| Formula | Space group | Case | Theory | Computed band gap [eV] |
|---|---|---|---|---|
| I₂La₂Pb | P3̄m1 | sheet, layer count 1 | HISS+SOC | 0.31 |
| Co₂MoNbSi₂ | Pmn2₁ | - | r2SCAN | 0.00 |
| BaSiTe₃(010) surface | P1̄ | 7.7-Å-thick slab | HSE12 | 2.18 |
| AgPd₂V(110) surface | P4/mmm | 7.8-Å-thick slab | HSE06 | 0.00 |